α-Al2O3 in R-3c, Cl on O's site next to interstitial O, charge 0, spin 1/2, about C1 symmetry, nucleus: Al with 7 O at 1.87 to 2.18 Å, 1.95 Å from the atom with the most spin by HSE06 (remark: this charge is never the stable one; the isotropic part lacks core polarization) => ²⁷Al isotropic hyperfine coupling constant -30.5 MHz, axial part b of the aluminum-27 hyperfine interaction (A∥ = A_iso + 2b) -0.81 MHz